monoclinic Eu₂Y₂Se₅ (space group C2/m) by r2SCAN (remark: the magnetic order is undecided) => largest atomic magnetic moment 6.84 μB, saturation magnetization 0.61 T, abs(P(E_F)) 99 %, energy of the lowest non-ferromagnetic order relative to the ferromagnetic state 0.0 meV per magnetic atom
tetragonal TiFe₂As (space group I4/mmm) by r2SCAN => largest atomic magnetic moment 1.45 μB, saturation magnetization 0.00 T, abs(P(E_F)) 0.00 %
Ti2TaFe4Ru2Ge3 (space group I4/mmm) by r2SCAN => largest atomic magnetic moment 1.13 μB, saturation magnetization 0.00 T, abs(P(E_F)) 0.00 %, energy of the lowest non-ferromagnetic order relative to the ferromagnetic state -60 meV per magnetic atom
rhombohedral ScVAsSe₂ (space group R3̄m) by r²SCAN+rVV10 => largest atomic magnetic moment 2.12 μB, saturation magnetization 0.00 T, abs(P(E_F)) 0.00 %, energy of the lowest non-ferromagnetic order relative to the ferromagnetic state -58 meV per magnetic atom
MnV11N6H2 (space group P1) by PBEsol => largest atomic magnetic moment 1.13 μB, saturation magnetization 0.00 T, abs(P(E_F)) 0.00 %, energy of the lowest non-ferromagnetic order relative to the ferromagnetic state -6 meV per magnetic atom
orthorhombic W₃O₅ (space group Cmcm) by r2SCAN (remark: the magnetic order is undecided) => largest atomic magnetic moment 0.29 μB, saturation magnetization 0.00 T, abs(P(E_F)) 0.00 %, energy of the lowest non-ferromagnetic order relative to the ferromagnetic state -2 meV per magnetic atom
YFeBC (space group Pmc21) by r2SCAN => largest atomic magnetic moment 2.11 μB, saturation magnetization 0.46 T, abs(P(E_F)) 3 %, energy of the lowest non-ferromagnetic order relative to the ferromagnetic state 21 meV per magnetic atom
thiospinel CuV₂S₄ by PBEsol => largest atomic magnetic moment 0.90 μB, saturation magnetization 0.00 T, abs(P(E_F)) 0.00 %, energy of the lowest non-ferromagnetic order relative to the ferromagnetic state -47 meV per magnetic atom
Cu2SiO4 (space group Fddd) by r²SCAN+U => largest atomic magnetic moment 0.72 μB, saturation magnetization 0.00 T, energy of the lowest non-ferromagnetic order relative to the ferromagnetic state -10 meV per magnetic atom
triclinic Ag₄RuO₅ (space group P1̄) by r2SCAN => largest atomic magnetic moment 1.26 μB, saturation magnetization 0.00 T
orthorhombic Ba₃Zn₃N₄ (space group Pmmm) by r2SCAN => largest atomic magnetic moment 0.28 μB, saturation magnetization 0.01 T, abs(P(E_F)) 7 %
rhombohedral Ta₄MnC₅ (space group R3̄m) by r2SCAN => largest atomic magnetic moment 2.53 μB, saturation magnetization 0.27 T, abs(P(E_F)) 2 %, energy of the lowest non-ferromagnetic order relative to the ferromagnetic state 5 meV per magnetic atom